Simulation summary

[HSE06 on r2SCAN geometries] amorphous-phase InGaZnO4, O atom (bonded to 2 In and 1 Zn; 3.18 Å from the defect) at an O vacancy holding one H (charge -1; as H on metal; the missing O was bonded to 1 In, 1 Ga and 1 Zn; nearest metals In at 1.8 Å, Zn at 1.9 Å, Ga at 2.1 Å, In at 2.7 Å and In at 3.5 Å) (remark: such values missed their lab check; a learned potential made the glass; it may ionize in a larger cell; metals trap two of the electrons, and in HSE06 such forms are almost never as stable as charge +1): ¹⁷O QCC (C_Q) = 4.23 MHz